{"compound": "interstitial O in the HfO₂/Ge(001) interface region", "system": "1.1 Å into the Ge from interface 1, the upper (001) face of Ge against HfO2, bonded to 2 Ge at charge +2, bonded to 1 Ge + 1 Hf at charge -2", "method": "TASK", "remark": "one site in one model; a metastable level in HSE06; includes a wider rearrangement of the stack; its rebonding leaves an atom further out short of a bond; not converged with the cell's size; its depth differs with its charge; the same calculation in HSE06 missed its lab check", "E(-1/-2) − E_V, with E_V of Ge [eV]": 0.41}
{"compound": "interstitial H near the interface of GeO2 on Ge(001)", "system": "0.3 Å into the amorphous GeO2 from interface 1, bonded to 1 O at charge +1, bonded to 1 Ge at charge -1", "method": "TASK", "remark": "one site in one model; includes a wider rearrangement of the stack; the same calculation in HSE06 missed its lab check", "E(+1/-1) − E_V, with E_V of Ge [eV]": 0.33}
{"compound": "interstitial H near the interface of pseudomorphic Ge on Si(001)", "system": "0.0 Å into the Si from interface 1, bonded to 1 Ge + 1 Si at charge +1, bonded to 1 Si at charge -1", "method": "HISS", "remark": "one site in one model; a metastable level in HSE06; the same calculation in HSE06 missed its lab check", "E(+1/0) − E_V, with E_V of Ge [eV]": 0.33}
{"compound": "interstitial H in the SiO₂/Ge(001) interface region", "system": "on the a-SiO₂ side, 0.4 Å from interface 2, bonds to O: 1 at charge +1, 1 at charge -1", "method": "r2SCAN", "remark": "one site in one model; one charge is only metastable; the H stays a proton, with its electrons on the stack's own atoms; the same calculation in HSE06 missed its lab check", "E(+1/0) − E_V, with E_V of Ge [eV]": 0.67}
{"compound": "Sb atom on the Ge dangling-bond site, back-bonded to two Ge and one O, near the Al₂O₃/Ge(001) interface", "system": "distance from interface 1 0.8 Å, within Ge, upper (001) face adjoining Al₂O₃", "method": "HISS", "remark": "one site in one model; one charge is only metastable; the same calculation in HSE06 missed its lab check", "E(-1/-2) − E_V, with E_V of Ge [eV]": 0.98}